formula  space group  functional  remark  mean electron effective mass [m_e]
NaRb₅H₆  P6̄2m, hexagonal  PBEsol  -  0.47
PbCa₄Te₅  I4/mmm, tetragonal  r2SCAN  -  0.18
Pb3MgSeTe3  Amm2  PBEsol  -  0.13
Fr2LuInI6  Fm-3m  r2SCAN  -  0.36
Ba₄PI₅  C2/m, monoclinic  LDA  doubtful  0.48
CaPtWO6  P312  LDA  doubtful  3.70
Y₂BaO₄  Fd3̄m, cubic  r2SCAN  -  0.47
ordered Ba₀.₂₅Ca₀.₇₅O  P4/mmm, tetragonal  r2SCAN  doubtful  0.55
K2TlPO4  Imm2  mTASK  doubtful  1.26
Hf₂Lu₂O₅Se₂  I4/mmm, tetragonal  vdW-DF-C09  -  0.61
Hf₂GeS₄Se₂  Cm, monoclinic  r2SCAN+rVV10  -  0.66
PtLaI  P3̄m1, trigonal  rVV10  -  1.13
GaBP₂  P4̄m2, tetragonal  GLLB-SC  -  0.26
Na₂TeCl₄I₂  I4/m, tetragonal  HSE06  doubtful  0.18
BaLi₂O₂  P3̄m1, trigonal  PBEsol  -  0.72
BaSiS₃  C2/m, monoclinic  MGGAC  -  0.72